Computed values

HSE06 ΔSCF on r²SCAN geometries gives an O atom (neighbours Zn at 1.97 Å (which has 5 O), Zn at 2.00 Å (4 O), Zn at 2.05 Å (4 O), In at 2.07 Å (5 O); 2.44 Å from the defect) at interstitial H (charge -1; as H on metal; nearest metals Zn at 1.6 Å, Zn at 1.8 Å, In at 2.7 Å, In at 2.7 Å and Zn at 3.2 Å) in InGaZnO4 in the amorphous state (remark: not checked against measurements; a learned potential made the glass; usually not the lowest form at this charge; includes a lasting rearrangement of the glass; without the cell's charged background, about 0.2 eV higher per unit of positive charge) an O 1s core-level shift (CLS) from the mean O binding energy in the pristine film of -0.95 eV.